* LaNi2Au3Sb4 [Pm]: r2SCAN+rVV10 density 10.14 g/cm³, energy above competing phases 153 meV/atom, cohesive energy 3.99 eV/atom, states at Fermi level 0.36 per eV per atom
* Ti2FeRh5B2 [P4/mbm]: DFT (r2SCAN) calculated band gap 0.0 eV